a-InGaZnO$_4$ (cooling rate 270 K/ps), O atom (bonded to 2 In and 2 Ga; 3.42 Å from the defect) at interstitial H (charge -1; as H on metal; nearest metals Zn at 1.6 Å, In at 1.8 Å, Zn at 3.0 Å, Ga at 3.2 Å and In at 3.3 Å) / HSE06 on r²SCAN geometries (remark: such values missed their lab check; a learned potential made the glass; usually not the lowest form at this charge; includes a lasting rearrangement of the glass) / ¹⁷O quadrupole coupling constant (C_Q) -3.10 MHz
amorphous SiO$_2$ with a surface OH density of 4.1 nm⁻², gain peak (mostly the antisymmetric N-C stretch of CH3 bonded to N) in the infrared difference spectrum (after less before, reacting groups only, field normal to the surface, 20 cm-1 line width) of the step O-H* + SiMe2(NMe2)2 → O-SiMe(NMe2)2* + CH4, 1.5 nm² cell / r²SCAN+rVV10 (remark: not checked against measurements; one small patch, and a learned potential made the glass; the product may have lower forms) / per-cell gain in infrared absorption intensity, given as that of one equally tall line 54 km/mol
3C-SiC (space group F-43m) doped with 1.5×10²¹ cm⁻³ Sn occupying 3.12% of the C sites, periodic array of neutral dopants, at the undoped r2SCAN lattice, no spin-orbit coupling / r2SCAN (remark: not checked against measurements) / shift of the conduction band minimum on doping, referenced to the host atomic cores -0.022 eV / unfolded spectral weight of the conduction band minimum 95 % / Sn contribution to the conduction band minimum 3.6 %
slab of Si(100)-(2×1) with one NH$_2$ and one H bonded to every dimer, NH$_2$ lining one side of the row and H the other, etch step (*Si)2(*SiH)Si(NH2) + H2O(g) → (*Si)2(*SiH)Si(OH) + NH3(g) (H2O replacing NH2), 1.18 nm² cell / rev-vdW-DF2//r²SCAN+rVV10 (remark: not checked against measurements) / E$_{ads}$ = E(surface + reactant) − E(surface) − E(reactant) -0.52 eV / energy of reaction for infinitely separated reactants and products -0.41 eV / energy of the adsorbed products relative to the separated reactants -0.57 eV / E$_{des}$ of the gaseous product 0.16 eV